{"formula": "the aqueous cleavage of the Si-N bond of SiF3-N(SiH3)2 (a cluster model of silicon nitride) by HF2⁻", "case": "6 further explicit waters, etchant at 1 mol/L, associative path", "xc": "PBE0-D3(BJ)/SMD//B3LYP-D4", "remark": "this method missed its lab check; rough, as its top isn't a saddle; ωB97M-V's Si-N barriers are far below those from measured etch rates", "ΔG‡ at 25 °C (maximum rise in G from the reactants or any prior minimum) [kJ/mol]": 40.5, "log10 of the per-bond transition state theory rate in s⁻¹ at 25 °C in 1 M etchant": 5.7}
{"formula": "aqueous Si-Ge scission with F⁻ as the etching species (Si(GeH₃)(OH)₂-GeH₃ cluster for SiGe)", "case": "4 further explicit waters, etchant at 1 mol/L, associative path", "xc": "ωB97M-V/C-PCM//B3LYP-D4", "remark": "this method missed its lab check; ωB97M-V's barriers for Ge and SiGe are far above those from measured etch rates", "ΔG‡ at 25 °C (maximum rise in G from the reactants or any prior minimum) [kJ/mol]": 23.6, "log10 of the per-bond transition state theory rate in s⁻¹ at 25 °C in 1 M etchant": 8.7}
{"formula": "the aqueous cleavage of the Si-C bond of Si(OH)3-CH2F (a cluster model of a low-k film, as made or after a plasma) by water", "case": "3 further explicit waters, in pure water, an alternative to the lowest path found, associative path", "xc": "r2SCAN-D4/SMD//B3LYP-D4", "remark": "this method missed its lab check", "ΔG‡ at 25 °C (maximum rise in G from the reactants or any prior minimum) [kJ/mol]": 163.8}
{"formula": "Si-H scission in the SiGe cluster model SiH₂(GeH₃)-H by H2O, assisted by NH₃, in water", "case": "3 further explicit waters, etchant at 1 mol/L, associative path", "xc": "PBE0-D3(BJ)/SMD//B3LYP-D4", "remark": "this method missed its lab check", "ΔG‡ at 25 °C (maximum rise in G from the reactants or any prior minimum) [kJ/mol]": 85.0, "log10 of the per-bond transition state theory rate in s⁻¹ at 25 °C in 1 M etchant": -2.1}
{"formula": "reaction in which HCl cleaves the Hf–N bond of HfF₃-NH₂, a model fragment of an oxidised hafnium nitride surface, in an aqueous medium", "case": "3 further explicit waters, etchant at 1 mol/L, its parts already together, a path on which the metal first binds the new group", "xc": "ωB97M-V/C-PCM//B3LYP-D4", "remark": "this method missed its lab check; the metal has fewer neighbors than in many solids, so may react far more easily than its film; the metal may hold too few waters; ωB97M-V's barriers on metals are below measured ones", "ΔG‡ at 25 °C (maximum rise in G from the reactants or any prior minimum) [kJ/mol]": 39.1, "log₁₀(k_TST/s⁻¹) per bond (25 °C, [preassociated etchant] = 1 M)": 6.0}
{"formula": "attack of HF₂⁻ on SiF₃-OTi(OH)₃ (a cluster representing titanium silicate) that breaks the Si–O bond in water", "case": "3 further explicit waters, etchant at 1 mol/L, associative path", "xc": "ωB97M-V/SMD//B3LYP-D4", "remark": "this method missed its lab check; the metal has fewer neighbors than in many solids, so may react far more easily than its film; the metal may hold too few waters; forms with a further bridge, which can be much lower, were left out", "ΔG‡ at 25 °C (maximum rise in G from the reactants or any prior minimum) [kJ/mol]": 61.7, "log10 of the per-bond transition state theory rate in s⁻¹ at 25 °C in 1 M etchant": 2.0}
{"formula": "aqueous Si–N bond cleavage in Si(NHSiH₃)(NH₂)₂-NHSiH₃ (Si3N4 cluster model) by H2O with the assistance of NH₃", "case": "3 further explicit waters, etchant at 1 mol/L, associative path", "xc": "LC-ωPBE-D3(BJ)/SMD//B3LYP-D4", "remark": "this method missed its lab check; ωB97M-V's Si-N barriers are far below those from measured etch rates", "ΔG‡ at 25 °C (maximum rise in G from the reactants or any prior minimum) [kJ/mol]": 63.8, "log10 of the per-bond transition state theory rate in s⁻¹ at 25 °C in 1 M etchant": 1.6}
{"formula": "the aqueous cleavage of the Ge-Si bond of GeH2(SiH3)-SiH3 (a cluster model of SiGe) by OH⁻", "case": "4 further explicit waters, etchant at 1 mol/L, direct path with no adduct", "xc": "PBE0-D3(BJ)/SMD//B3LYP-D4", "remark": "this method missed its lab check; ωB97M-V's barriers for Ge and SiGe are far above those from measured etch rates", "ΔG‡ at 25 °C (maximum rise in G from the reactants or any prior minimum) [kJ/mol]": 122.9, "log10 of the per-bond transition state theory rate in s⁻¹ at 25 °C in 1 M etchant": -8.7}
{"formula": "Si–Ge bond cleavage in Si(GeH₃)(OH)₂-GeH₃ (a cluster model of SiGe) by OH⁻ in aqueous solution", "case": "4 further explicit waters, etchant at 1 mol/L, associative path", "xc": "PBE0-D3(BJ)/SMD//B3LYP-D4", "remark": "this method missed its lab check; ωB97M-V's barriers for Ge and SiGe are far above those from measured etch rates", "ΔG‡ at 25 °C (maximum rise in G from the reactants or any prior minimum) [kJ/mol]": 62.1, "log10 of the per-bond transition state theory rate in s⁻¹ at 25 °C in 1 M etchant": 1.9}
{"formula": "the aqueous cleavage of the Si-O bond of Si(OH)3-OH by OH⁻", "case": "1 further explicit water, etchant at 1 mol/L, associative path", "xc": "ωB97M-V/C-PCM//B3LYP-D4", "remark": "this method missed its lab check; with so few waters the barrier may be far off", "ΔG‡ at 25 °C (maximum rise in G from the reactants or any prior minimum) [kJ/mol]": 42.4, "log10 of the per-bond transition state theory rate in s⁻¹ at 25 °C in 1 M etchant": 5.4}
{"formula": "Si-Si bond cleavage in SiHF₂-SiH₃ (a cluster model of silicon) by NH₂O⁻ in aqueous solution", "case": "3 further explicit waters, etchant at 1 mol/L, associative path", "xc": "ωB97M-V/C-PCM//B3LYP-D4", "remark": "this method missed its lab check", "ΔG‡ at 25 °C (maximum rise in G from the reactants or any prior minimum) [kJ/mol]": 42.8, "log10 of the per-bond transition state theory rate in s⁻¹ at 25 °C in 1 M etchant": 5.3}
{"formula": "the aqueous cleavage of the Ti-N bond of TiF3-NHTi(OH)3 (a cluster model of the oxidised surface of a nitride of Ti) by HF2⁻", "case": "3 further explicit waters, etchant at 1 mol/L, an alternative to the lowest path found, a path on which the metal first binds the new group", "xc": "ωB97M-V/C-PCM//B3LYP-D4", "remark": "this method missed its lab check; rough, as a constrained structure stands in for a saddle; the metal has fewer neighbors than in many solids, so may react far more easily than its film; the metal may hold too few waters; ωB97M-V's barriers on metals are below measured ones; forms with a further bridge, which can be much lower, were left out", "ΔG‡ at 25 °C (maximum rise in G from the reactants or any prior minimum) [kJ/mol]": 57.9}
{"formula": "HF₂⁻ attack on Ge(OH)₃-F in water leading to Ge–F cleavage", "case": "3 further explicit waters, etchant at 1 mol/L, associative path", "xc": "ωB97M-V/SMD//B3LYP-D4", "remark": "this method missed its lab check", "ΔG‡ at 25 °C (maximum rise in G from the reactants or any prior minimum) [kJ/mol]": 24.8, "log10 of the per-bond transition state theory rate in s⁻¹ at 25 °C in 1 M etchant": 8.4}
{"formula": "the aqueous oxidation of the Si-Ge bond of SiH(OH)2-GeH3 (a cluster model of SiGe) by H2O2", "case": "3 further explicit waters, etchant at 1 mol/L, an alternative to the lowest path found, multistep oxidation", "xc": "PBE0-D3(BJ)/SMD//B3LYP-D4", "remark": "this method missed its lab check; ωB97M-V's barriers for Ge and SiGe are far above those from measured etch rates", "ΔG‡ at 25 °C (maximum rise in G from the reactants or any prior minimum) [kJ/mol]": 83.2}
{"formula": "the aqueous cleavage of the Si-N bond of Si(NH2)2F-N(SiH3)2 (a cluster model of silicon nitride) by water (helped by H3PO4)", "case": "3 further explicit waters, etchant at 1 mol/L, associative path", "xc": "ωB97M-V/C-PCM//B3LYP-D4", "remark": "this method missed its lab check; probably overstates the barrier, as another protonated group would leave first; counts from a minimum that may not be reached; ωB97M-V's Si-N barriers are far below those from measured etch rates", "Gibbs energy of activation at 25 °C taken as the largest increase from the reactants or any preceding minimum on or off the reaction path [kJ/mol]": 47.1, "log10 of the per-bond transition state theory rate in s⁻¹ at 25 °C in 1 M etchant": 4.5}
{"formula": "Ge–Si bond-breaking reaction in the etching of SiGe by aqueous OH⁻ with N(CH₃)₄⁺, modeled by the GeH₂(OH)-SiH₃ cluster", "case": "3 further explicit waters, etchant at 1 mol/L, its parts already together, an alternative to the lowest path found, direct path with no adduct", "xc": "PBE0-D3(BJ)/SMD//B3LYP-D4", "remark": "this method missed its lab check; ωB97M-V's barriers for Ge and SiGe are far above those from measured etch rates", "ΔG‡ at 25 °C (maximum rise in G from the reactants or any prior minimum) [kJ/mol]": 90.6}
{"formula": "wet-etch step in which OH⁻ breaks the Ge-Ge bond of GeH-Ge at a corner of a ten-atom germanium cluster terminated by H (cluster model of the (111) Ge face), in aqueous solution", "case": "3 further explicit waters, etchant at 1 mol/L, direct path with no adduct", "xc": "PBE0-D3(BJ)/SMD//B3LYP-D4", "remark": "this method missed its lab check; ωB97M-V's barriers for Ge and SiGe are far above those from measured etch rates", "ΔG‡ at 25 °C (maximum rise in G from the reactants or any prior minimum) [kJ/mol]": 123.4, "log10 of the per-bond transition state theory rate in s⁻¹ at 25 °C in 1 M etchant": -8.8}
{"formula": "H₃O⁺-assisted hydrolysis of Si(OSiH₃)F₂–OSiH₃ (a cluster mimicking SiO₂) at the Si–O bond in water", "case": "2 further explicit waters, etchant at 1 mol/L, associative path", "xc": "ωB97M-V/SMD//B3LYP-D4", "remark": "this method missed its lab check; a lower path may exist; probably too high, as the hydronium must stay beside the bond", "ΔG‡ at 25 °C (maximum rise in G from the reactants or any prior minimum) [kJ/mol]": 83.7, "log10 of the per-bond transition state theory rate in s⁻¹ at 25 °C in 1 M etchant": -1.9, "log_10 of the per-bond second-order Eyring rate constant (M⁻¹ s⁻¹) at 25 °C in the dilute limit": -1.9}
{"formula": "cleavage of the Si–O bond in Si(CH₃)F₂-OSiH₃, a molecular model of low-k organosilicate glass, by the HF₂⁻ ion in water", "case": "3 further explicit waters, etchant at 1 mol/L, associative path", "xc": "ωB97M-V/SMD//B3LYP-D4", "remark": "this method missed its lab check; the vibrations don't confirm a saddle", "ΔG‡ at 25 °C (maximum rise in G from the reactants or any prior minimum) [kJ/mol]": 49.1, "log10 of the per-bond transition state theory rate in s⁻¹ at 25 °C in 1 M etchant": 4.2, "log_10 of the per-bond second-order Eyring rate constant (M⁻¹ s⁻¹) at 25 °C in the dilute limit": 4.2}
{"formula": "reaction in water of the HF₂⁻ anion with the silicon nitride model compound Si(OH)₃-NHSi(NH₂)₃ to break the Si–N bond", "case": "3 further explicit waters, etchant at 1 mol/L, associative path", "xc": "ωB97M-V/C-PCM//B3LYP-D4", "remark": "this method missed its lab check; ωB97M-V's Si-N barriers are far below those from measured etch rates", "ΔG‡ at 25 °C (maximum rise in G from the reactants or any prior minimum) [kJ/mol]": 65.3, "log10 of the per-bond transition state theory rate in s⁻¹ at 25 °C in 1 M etchant": 1.4}
{"formula": "Si–Ge bond cleavage in Si(OH)₃-Ge(SiH₃)₃ (a cluster model of SiGe) by OH⁻ in aqueous solution", "case": "3 further explicit waters, etchant at 1 mol/L, associative path", "xc": "r2SCAN-D4/SMD//B3LYP-D4", "remark": "this method missed its lab check; ωB97M-V's barriers for Ge and SiGe are far above those from measured etch rates", "ΔG‡ at 25 °C (maximum rise in G from the reactants or any prior minimum) [kJ/mol]": 59.7, "log10 of the per-bond transition state theory rate in s⁻¹ at 25 °C in 1 M etchant": 2.3}
{"formula": "Ta–O bond cleavage in TaO(OH)₂-OTaO(OH)₂ (a cluster model of Ta₂O₅) by H₂PO₄⁻ in aqueous solution", "case": "3 further explicit waters, etchant at 1 mol/L, an alternative to the lowest path found, a path on which the metal first binds the new group", "xc": "ωB97M-V/C-PCM//B3LYP-D4", "remark": "this method missed its lab check; rough, as a constrained structure stands in for a saddle; the metal has fewer neighbors than in many solids, so may react far more easily than its film; the metal may hold too few waters; ωB97M-V's barriers on metals are below measured ones; forms with a further bridge, which can be much lower, were left out", "ΔG‡ at 25 °C (maximum rise in G from the reactants or any prior minimum) [kJ/mol]": 91.4}
{"formula": "the aqueous cleavage of the Si-O bond of Si(OH)F2-OSiH3 (a cluster model of SiO2) by HF2⁻", "case": "6 further explicit waters, etchant at 1 mol/L, associative path", "xc": "ωB97M-V/SMD//B3LYP-D4", "remark": "this method missed its lab check", "ΔG‡ at 25 °C (maximum rise in G from the reactants or any prior minimum) [kJ/mol]": 29.2, "log_10 of the per-bond second-order Eyring rate constant (M⁻¹ s⁻¹) at 25 °C in the dilute limit": 7.7}
{"formula": "aqueous Ge-O scission with HCl as the etching species (GeH(SiH₃)₂-OH cluster for SiGe)", "case": "3 further explicit waters, etchant at 1 mol/L, its parts already together, an alternative to the lowest path found, direct path with no adduct", "xc": "ωB97M-V/C-PCM//B3LYP-D4", "remark": "this method missed its lab check", "ΔG‡ at 25 °C (maximum rise in G from the reactants or any prior minimum) [kJ/mol]": 27.6}
{"formula": "aqueous W-O scission with F⁻ as the etching species (WO₂(OH)-OWO₂OH cluster for WO₃)", "case": "2 further explicit waters, etchant at 1 mol/L, a path on which the metal first binds the new group", "xc": "ωB97M-V/SMD//B3LYP-D4", "remark": "this method missed its lab check; the metal has fewer neighbors than in many solids, so may react far more easily than its film; the metal may hold too few waters; ωB97M-V's barriers on metals are below measured ones; forms with a further bridge, which can be much lower, were left out", "ΔG‡ at 25 °C (maximum rise in G from the reactants or any prior minimum) [kJ/mol]": 37.4, "log10 of the per-bond transition state theory rate in s⁻¹ at 25 °C in 1 M etchant": 6.2}
{"formula": "the aqueous cleavage of the B-O bond of B(OH)2-OSi(OH)3 (a cluster model of borosilicate glass) by HF", "case": "6 further explicit waters, etchant at 1 mol/L, associative path", "xc": "ωB97M-V/SMD//B3LYP-D4", "remark": "this method missed its lab check", "ΔG‡ at 25 °C (maximum rise in G from the reactants or any prior minimum) [kJ/mol]": 40.0, "log10 of the per-bond transition state theory rate in s⁻¹ at 25 °C in 1 M etchant": 5.8, "log_10 of the per-bond second-order Eyring rate constant (M⁻¹ s⁻¹) at 25 °C in the dilute limit": 5.8}
{"formula": "cleavage of the Si–O bond in Si(CH₃)(OH)₂-OSiH₃, a molecular model of low-k organosilicate glass, by the OH⁻ ion in water", "case": "1 further explicit water, etchant at 1 mol/L, associative path", "xc": "PBE0-D3(BJ)/SMD//B3LYP-D4", "remark": "this method missed its lab check; with so few waters the barrier may be far off", "ΔG‡ at 25 °C (maximum rise in G from the reactants or any prior minimum) [kJ/mol]": 58.0, "log10 of the per-bond transition state theory rate in s⁻¹ at 25 °C in 1 M etchant": 2.6}
{"formula": "aqueous Al-N scission with HBr as the etching species (Al(OH)₂(H₂O)-NH₂ cluster for AlN)", "case": "3 further explicit waters, etchant at 1 mol/L, its parts already together, a path on which the metal first binds the new group", "xc": "LC-ωPBE-D3(BJ)/SMD//B3LYP-D4", "remark": "this method missed its lab check; the metal has fewer neighbors than in many solids, so may react far more easily than its film; the metal may hold too few waters; ωB97M-V's barriers on metals are below measured ones", "ΔG‡ at 25 °C (maximum rise in G from the reactants or any prior minimum) [kJ/mol]": 55.4, "log₁₀(k_TST/s⁻¹) per bond (25 °C, [preassociated etchant] = 1 M)": 3.1}
{"formula": "aqueous Si-O scission with F⁻ as the etching species (Si(GeH₃)₃-OH cluster for SiGe)", "case": "3 further explicit waters, etchant at 1 mol/L, associative path", "xc": "LC-ωPBE-D3(BJ)/SMD//B3LYP-D4", "remark": "this method missed its lab check", "ΔG‡ at 25 °C (maximum rise in G from the reactants or any prior minimum) [kJ/mol]": 93.7, "log10 of the per-bond transition state theory rate in s⁻¹ at 25 °C in 1 M etchant": -3.6}
{"formula": "HF-induced Ge-Ge bond breaking in Ge(GeH₃)(OH)₂-GeH₃ (a germanium cluster model) in water", "case": "4 further explicit waters, etchant at 1 mol/L, an alternative to the lowest path found, associative path", "xc": "ωB97M-V/SMD//B3LYP-D4", "remark": "this method missed its lab check; the vibrations don't confirm a saddle; ωB97M-V's barriers for Ge and SiGe are far above those from measured etch rates", "ΔG‡ at 25 °C (maximum rise in G from the reactants or any prior minimum) [kJ/mol]": 134.7}
{"formula": "Si–Br bond rupture by F⁻(aq) in the post-halogen-etch silicon model cluster Si(SiH₃)₃–Br", "case": "1 further explicit water, etchant at 1 mol/L, associative path", "xc": "ωB97M-V/C-PCM//B3LYP-D4", "remark": "this method missed its lab check; rough, as its top isn't a saddle; with so few waters the barrier may be far off", "ΔG‡ at 25 °C (maximum rise in G from the reactants or any prior minimum) [kJ/mol]": 21.5, "log10 of the per-bond transition state theory rate in s⁻¹ at 25 °C in 1 M etchant": 9.0}
{"formula": "H₃PO₄-facilitated water attack on cluster-modeled SiCN (Si(OH)₃-N(CH₃)SiH₃) with Si-N bond rupture in an aqueous medium", "case": "3 further explicit waters, etchant at 1 mol/L, associative path", "xc": "r2SCAN-D4/SMD//B3LYP-D4", "remark": "this method missed its lab check; another of the molecules may react from a side branch more easily; ωB97M-V's Si-N barriers are far below those from measured etch rates", "ΔG‡ at 25 °C (maximum rise in G from the reactants or any prior minimum) [kJ/mol]": 27.2, "log10 of the per-bond transition state theory rate in s⁻¹ at 25 °C in 1 M etchant": 8.0}